DFT results

[r2SCAN shifted to the HSE06 gap] Sc₄O₄Se₃ (space group Amm2): refractive index n_a at 589 nm = 7.53, index of refraction for b-polarized light (589 nm) = 2.86, refractive index for 589 nm light polarised parallel to the c-axis = 2.66
[r2SCAN+rVV10 shifted to the HSE06 gap] C₂₆H₃₂Cl₂MnN₄O₂ (space group P1̄): refractive index at 589 nm in a direction 29° from the b axis = 1.73, n (λ = 589 nm, E at 15° to c) = 1.80, n(589 nm) at 44° from the a axis = 1.90
[r2SCAN+rVV10 shifted to the HSE06 gap] C₁₀H₈CdN₂O₂S₂ (space group P2₁/c): n(589 nm) at 11° from the a axis = 1.80, index of refraction for b-polarized light (589 nm) = 2.12, n (λ = 589 nm, E at 33° to c) = 2.24
[r2SCAN+rVV10 shifted to the HSE06 gap] Pb2Cu(OH)2Cl3 (space group I41/acd): n(E ⊥ c) at 589 nm = 2.08, refractive index for 589 nm light polarised parallel to the c-axis = 2.09